Computed values

Ba3Au2Ge4, slab cut parallel to the (001) plane, film thickness ~9 Å, plane indexed on the ordered lattice, Ca replacing the outermost Ba atoms by DFT-PBEsol → mean distance to the nearest neighbour 2.742 Å, height between the outermost atoms 6.517 Å, distance from a replaced site to the nearest atom of the rest of the film 3.130 Å
trigonal Zr4Sb2AsP (11-20) surface [P-3m1], d_slab = 7.7 Å by DFT-PBEsol → mean distance to the nearest neighbour 2.629 Å, distance between the film's outermost nuclei 6.269 Å, shortest distance between two atoms 2.482 Å
cubic SrTiF6 (001) surface [Fm-3m], d_slab = 12.8 Å by hybrid DFT (HSE06) → mean distance to the nearest neighbour 1.924 Å, distance between the film's outermost nuclei 12.26 Å, shortest distance between two atoms 1.776 Å
monoclinic Cu2InGaSe2Te2 (100) surface [C2], d_slab = 5.9 Å by hybrid DFT (HSE06) → mean distance to the nearest neighbour 2.467 Å, distance between the film's outermost nuclei 5.549 Å, shortest distance between two atoms 2.307 Å
tetragonal AgAlO2 (110) surface [I-42d], d_slab = 10.5 Å by hybrid DFT (HSE06) → mean distance to the nearest neighbour 1.861 Å, distance between the film's outermost nuclei 9.647 Å, shortest distance between two atoms 1.672 Å
tetragonal SrPdAgAs2 (100) surface [P4/nmm], d_slab = 4.4 Å by DFT (r2SCAN) → mean distance to the nearest neighbour 2.657 Å, distance between the film's outermost nuclei 2.619 Å, shortest distance between two atoms 2.467 Å
rhombohedral Zr2InN (11-20) surface [R-3m], d_slab = 6.5 Å by DFT (r2SCAN) → mean distance to the nearest neighbour 2.386 Å, distance between the film's outermost nuclei 4.851 Å, shortest distance between two atoms 2.105 Å
hexagonal W2MoCrN4 (11-20) surface [P-6m2], d_slab = 5.6 Å by DFT (r2SCAN) → mean distance to the nearest neighbour 2.018 Å, distance between the film's outermost nuclei 4.085 Å, shortest distance between two atoms 1.921 Å
monoclinic Pd3Ni7 (100) surface [C2/m], d_slab = 19.1 Å by DFT-PBEsol → mean distance to the nearest neighbour 2.493 Å, distance between the film's outermost nuclei 17.80 Å, shortest distance between two atoms 2.420 Å
tetragonal Sc4FeRh3 (100) surface [I4/mmm], d_slab = 4.5 Å by DFT-PBEsol → mean distance to the nearest neighbour 2.579 Å, distance between the film's outermost nuclei 2.452 Å, shortest distance between two atoms 2.565 Å
tetragonal Sc4TiIr5 (110) surface [P4/mmm], d_slab = 4.4 Å by DFT (r2SCAN) → mean distance to the nearest neighbour 2.648 Å, distance between the film's outermost nuclei 2.372 Å, shortest distance between two atoms 2.507 Å
tetragonal Sc4GeS3 (100) surface [I4/mmm], d_slab = 13.1 Å by DFT (r2SCAN) → mean distance to the nearest neighbour 2.594 Å, distance between the film's outermost nuclei 11.08 Å, shortest distance between two atoms 2.516 Å
tetragonal Mg4Pd5Cu (110) surface [P4/mmm], d_slab = 8.9 Å by DFT (r2SCAN) → mean distance to the nearest neighbour 2.645 Å, distance between the film's outermost nuclei 7.046 Å, shortest distance between two atoms 2.578 Å
tetragonal CaHf4Zn5 (101) surface [P4/mmm], d_slab = 13.0 Å by DFT (r2SCAN) → mean distance to the nearest neighbour 2.819 Å, distance between the film's outermost nuclei 12.40 Å, shortest distance between two atoms 2.715 Å
HfMn2 [P63/mmc], (10-10) surface, 8.4 Å film by DFT-PBEsol → mean distance to the nearest neighbour 2.496 Å, distance between the film's outermost nuclei 7.165 Å, shortest distance between two atoms 2.292 Å
La2CoCuO6 [R-3], (11-20) surface, 8.2 Å film by DFT (r2SCAN) (remark: doubtful) → mean distance to the nearest neighbour 1.962 Å, distance between the film's outermost nuclei 7.522 Å, shortest distance between two atoms 1.728 Å
Rh3CuZn2, slab cut parallel to the (010) plane, film thickness ~13 Å, {110}-oriented with respect to the parent cubic axes, Ag in place of the outermost Cu by DFT-PBEsol → mean distance to the nearest neighbour 2.565 Å, height between the outermost atoms 11.46 Å, distance from a replaced site to the nearest atom of the rest of the film 2.703 Å
tetragonal LaRhPdSbAs (100) surface [P4/nmm], d_slab = 8.9 Å by DFT (r2SCAN) → mean distance to the nearest neighbour 2.650 Å, distance between the film's outermost nuclei 7.240 Å, shortest distance between two atoms 2.377 Å
YZr2Ga, slab cut parallel to the (110) plane, film thickness ~8 Å, plane indexed on the ordered lattice, Ta replacing the outermost Zr atoms by DFT-PBEsol → mean distance to the nearest neighbour 2.798 Å, height between the outermost atoms 7.151 Å, distance from a replaced site to the nearest atom of the rest of the film 2.574 Å
orthorhombic TaPd2 (010) surface [Immm], d_slab = 3.8 Å by DFT (r2SCAN) → mean distance to the nearest neighbour 2.605 Å, distance between the film's outermost nuclei 2.628 Å, shortest distance between two atoms 2.605 Å
hexagonal BaSn3 (0001) surface [P63/mmc], d_slab = 5.4 Å by DFT (r2SCAN) → mean distance to the nearest neighbour 3.192 Å, distance between the film's outermost nuclei 2.928 Å, shortest distance between two atoms 3.048 Å
rhombohedral Sc2SiSe (11-20) surface [R-3m], d_slab = 5.7 Å by DFT (r2SCAN) → mean distance to the nearest neighbour 2.671 Å, distance between the film's outermost nuclei 4.169 Å, shortest distance between two atoms 2.586 Å
orthorhombic ScAu2Si (001) surface [Cmcm], d_slab = 3.5 Å by DFT-PBEsol → mean distance to the nearest neighbour 2.611 Å, distance between the film's outermost nuclei 2.824 Å, shortest distance between two atoms 2.602 Å
trigonal NaIrS2 (11-20) surface [P-3m1], d_slab = 7.3 Å by DFT (r2SCAN) → mean distance to the nearest neighbour 2.415 Å, distance between the film's outermost nuclei 5.614 Å, shortest distance between two atoms 2.262 Å